DFT results

With r2SCAN+rVV10//rev-vdW-DF2, we obtain for OC(O)CHCO(a) → CHC(O)O(a) + CO(a) on the rhodium (100) surface (remark: the same calculation in rev-vdW-DF2 missed its lab check) an activation energy (Ea) relative to the adsorbed reactant state of 1.09 eV.

Calculations on the reaction CH3CH2OH* → CH3CHOH* + H* on Ir(111) precovered with 7.8 CO per nm² (1.03 nm² cell) with optB88-vdW//rev-vdW-DF2 (remark: the same calculation in rev-vdW-DF2 missed its lab check on clean surfaces' barriers; the layer rearranges into a higher form than its reference, and a lower one may exist) yield an activation energy (Ea) relative to the adsorbed reactant state of 1.20 eV, an Ea,rev (from separately adsorbed products) of 0.94 eV, an Ea,app (from the gas-phase reactant) of 0.57 eV and a ΔΔE_TS (covered − clean, each vs. gas phase) of 0.65 eV.